Simulation summary

RPBE predicts that Cu/Cu(111), single adatom at an A-type step with alternating Cu and Si edge atoms (remark: the same calculation in r2SCAN+rVV10 missed its lab check on metal adatoms; the added element's arrangement is assumed) has a ΔE_ads at the bottom of the step, from the free atom (negative for exothermic adsorption) of -2.867 eV.